crystal & space group & case & method & remark & Zr-91 spin-dipolar hyperfine constant A$_{dip}$ (A∥ = A$_{iso}$ + 2A_dip) [MHz] \\
\hline
monoclinic ZrO2 & P21/c & interstitial H next to interstitial H, charge -1, spin 1/2, about C1 symmetry, nucleus: Zr with 7 O at 2.08 to 2.26 Å, 3.24 Å from the atom with the most spin & DD-PBE0 on HSE06 geometries & hardly checked against measurements for such a metal; this charge is never the stable one; the orbital term is left out, and may be large; the isotropic part lacks core polarization & -5.29 \\